r2SCAN+U predicts that La2NiPuO8 in #2 has a saturation magnetisation μ_0M_s of 0.14 T.
r2SCAN predicts that ScFeCo4 in F-43m has a real permittivity ε′ at 633 nm of -8.7 and an imaginary relative permittivity (2nk) at 633 nm of 22.
r2SCAN predicts that Sc3Rh5B2 in #127 has a lightness (L*) of 73, a CIELAB a* of 3, a b* (CIELAB color) of 7 and a CIELAB chroma C* of 7.
r2SCAN with spin–orbit coupling gives C32H24N2O2 in #2 a valence-band spin splitting of 0.00 meV, a valence-band spin-splitting strength αv of 0.00 eV Å, a spin splitting of the conduction band of 0.00 meV and a CB spin-splitting coefficient α of 0.00 eV Å.
r2SCAN gives Ag3Ga4 in #2 a Fermi-level DOS projected onto Ag 4d orbitals (per eV per Ag atom) of 0.054, a Fermi-level DOS projected onto Ga 4s orbitals (per eV per Ga atom) of 0.087 and a Fermi-level DOS projected onto Ga 4p orbitals (per eV per Ga atom) of 0.30.
r2SCAN predicts that NiAu5 in #12 has a stiffness coefficient c46 of -6.6 GPa.
HSE06 predicts that RbOH·3H2O in P21/c has a calculated band gap of 6.43 eV.
r2SCAN gives Pd8AuSb2 in C2/m an average interband contribution to Im(ε) in the 800–2500 nm range of 41.